With r2SCAN+rVV10, we obtain for Al,Gd-codoped polar orthorhombic (Pca2_1) HfO₂ with Al on 6.25% and Gd on 6.25% of the cation sites and compensating vacancies on 3.12% of the O sites (0 GPa, Hf₂₈Al₂Gd₂O₆₂ quasirandom supercell, single configuration, single domain, 1-axis on the long axis, 3-axis on the polarization vector as defined from cubic fluorite) (remark: not checked against measurements; the polar phase is strongly distorted) an e31 of 0.68 C/m2, an e32 of -0.50 C/m2, an e15 of 0.24 C/m2 and an e24 of 1.56 C/m2.
Calculations on La/V co-substituted Pca2₁ HfO₂ (La on 6.25% of cation sites, V on 6.25% of cation sites) (0 GPa, Hf₂₈La₂V₂O₆₄ quasirandom supercell, single configuration, single domain, 1-axis on the long axis, 3-axis on the polarization vector as defined from cubic fluorite) with LDA (remark: not checked against measurements) yield an e31 of -1.68 C/m2, an e32 of -1.46 C/m2, an e15 of 0.27 C/m2 and an e24 of 0.97 C/m2.
Calculations on polar orthorhombic (Pca21) Hf0.5Zr0.5O2 with Al on 6.25% of the cation sites and P on 6.25% of the cation sites (stress-free, one quasi-random Hf14Zr14Al2P2O64 cell, single domain, axis 1 the long one and 3 along the polarization as counted from fluorite) with r2SCAN (remark: not checked against measurements) yield an e31 of -2.86 C/m2, an e32 of -2.12 C/m2, an e15 of -0.48 C/m2 and an e24 of 0.47 C/m2.